First-principles data

- product complex of the gas-phase reaction Mo(N(CH3)2)4 + SiH3NHSiH3 → Mo(N(SiH3)2)(N(CH3)2)3 + HN(CH3)2, singlet; second reactant: a molecular model of an imide bridge; surface modeled: silicon nitride: ωB97X-D3(BJ) entropy at 298 K and 1 bar relative to the separated reactants -201.9 J/(mol K), Mo-Si distance (additional bond between the two reactants) 3.19 Å, Mo-Si Mayer bond order (additional bond between the two reactants) 0.12, total Hirshfeld charge on the first reactant's atoms 0.24 e